Formula	System	Theory	e²qQ/h for ⁶⁹Ga [MHz]	N↑ − N↓ in the atom's Voronoi cell [electrons]
wurtzite gallium nitride	Li incorporated on the Ga sublattice paired with a Li interstitial (Li_Ga–Li_i), charge +1, spin 1, about Cs symmetry, nucleus: Ga with 4 N at 1.91 to 2.00 Å and 1 Li at 2.48 Å, 2.0 Å from the atom with the most spin	PBEsol on HSE06 geometries	18.0	0.002
beta-gallium oxide	Ir incorporated on the Ga sublattice (Ir_Ga), charge +2, spin 1, on the Ga site with 6 O at a mean 2.00 Å, about Cs symmetry, nucleus: Ga with 6 O at 1.91 to 2.11 Å, 3.13 Å from the atom with the most spin, mean of 2 alike	DD-PBE0 on HSE06 geometries	14.0	-0.002